Computed values

At the rev-vdW-DF2 level, Sn<sub>2</sub>GePb<sub>5</sub> (No. 160) shows a volume per atom of 39.9 A^3/atom.
According to HSE06, intermetallic Y<sub>3</sub>Au<sub>2</sub>Zn (No. 123) has a density of states N(E) averaged over approximately E<sub>F</sub> ± 0.4 eV of 0.513 states/eV per atom.
According to HSE06, CaCoPH (R-3m) has a density of states N(E) averaged over approximately E<sub>F</sub> ± 0.2 eV of 0.467 states/eV per atom.
According to HSE06, scandium chromium gold carbide (Sc<sub>2</sub>CrAuC) (No. 123) (under 4 GPa) (remark: doubtful: differences from other cells or methods may come from unequal k-meshes, smearings or other settings) has a largest single-site spin moment (m<sub>max</sub>) of 2.584 μB.